Ti4Rh5Ni (P4/mmm) / MACE-MPA-0 (machine-learned potential) / lowest zone-center optical phonon frequency (negative if imaginary) 51.43 cm-1
FeLiP (P4/nmm, no. 129), +3% uniaxial strain along [001], other dimensions held / r²SCAN / lowest zone-center optical phonon frequency (negative if imaginary) 237.5 cm-1
dolomite-type C2CdMgO6 (R-3, no. 148) / PBE / lowest zone-center optical phonon frequency (negative if imaginary) 132.0 cm-1 / mean high-frequency relative permittivity 3.066 / long-wavelength index of refraction (isotropic average) 1.751 / birefringence Δn (n_e − n_o) -0.231
AlCu2O4Sc (P-3m1, no. 164) / SevenNet-l3i5+D3(BJ) (machine-learned potential) / lowest zone-center optical phonon frequency (negative if imaginary) 56.56 cm-1
Na2O (sodium monoxide) (Pn-3m, no. 224) / PBEsol / lowest zone-center optical phonon frequency (negative if imaginary) -30.66 cm-1
C3GeSn4 (P-43m, no. 215) / PBE / lowest zone-center optical phonon frequency (negative if imaginary) 90.31 cm-1
HfN2W (P-6, no. 174) / PBEsol / lowest zone-center optical phonon frequency (negative if imaginary) 140.4 cm-1
Cs2PdI6 (Fm-3m) / r2SCAN+D3(BJ) / lowest zone-center optical phonon frequency (negative if imaginary) 24.82 cm-1
AgO2Sc (P3m1, no. 156) / PBE / lowest zone-center optical phonon frequency (negative if imaginary) 45.85 cm-1
Tl3AsSe2S (Cm), -0.8% uniaxial strain along [001] / PBE / lowest zone-center optical phonon frequency (negative if imaginary) 23.48 cm-1
ILiO6Pb2 (Fm-3m, no. 225) / MACE-MPA-0 (machine-learned potential) / lowest zone-center optical phonon frequency (negative if imaginary) -122.5 cm-1
SrCaAsBr (Pmm2), on the lattice of SrCaAsI / rev-vdW-DF2 / lowest zone-center optical phonon frequency (negative if imaginary) 47.42 cm-1
AuTe2Tl (I-4m2, no. 119), -1.5% biaxial strain in the (001) plane / MACE-MPA-0 (machine-learned potential) / lowest zone-center optical phonon frequency (negative if imaginary) 25.91 cm-1
ordered Ta0.25Nb0.75P (C2, no. 5), -3% biaxial strain in the (001) plane / PET-OMat-S (machine-learned potential) / lowest zone-center optical phonon frequency (negative if imaginary) 136.1 cm-1
C2SiTi (R3m, no. 160), +2% uniaxial strain along [0001], other dimensions held / PET-OMat-S (machine-learned potential) / lowest zone-center optical phonon frequency (negative if imaginary) 160.6 cm-1
ordered Zr0.5Ti0.5N (P4/mmm, no. 123), +1% uniaxial strain along [001] / PBE / lowest zone-center optical phonon frequency (negative if imaginary) 217.2 cm-1